Calculated properties

revTPSS run on D022 NbPd3 (remark: doubtful: it includes the strain energy of another functional's geometry) finished: formation enthalpy = -0.45 eV/atom
r²SCAN+rVV10 run on Hf2TaWS8 (P3m1) finished: C33 = 43.20 GPa, C44 = 14.07 GPa, polycrystalline Poisson's ratio ν (Hill average) = 0.209
DFT-PBEsol run on MnSn4 (Fmmm) finished: cell length a = 6.217 Å, b-axis lattice constant = 6.273 Å, lattice constant c = 12.19 Å, D_calc = 7.405 g/cm^3, mean NN distance = 2.713 Å
r²SCAN+rVV10 run on Al2B2N3As (No. 156) finished: formation enthalpy = -0.40 eV/atom
DFT-PBEsol run on Ag2ZnF4 (No. 139) finished: direction-averaged hole mass m_h (harmonic mean) = 2.075 m_e
LAK run on Ni2Pd2Si (No. 65) finished: electronic DOS in a window of about ±0.2 eV centered on the Fermi energy = 0.634 states/eV per atom
optPBE-vdW run on ScLiIn2 (No. 123) finished: mean atomic volume = 21.6 Å³/atom
DFT-PBEsol run on AlSn2NbO6 (No. 38) (remark: doubtful) finished: average electron effective mass = 0.88 m_e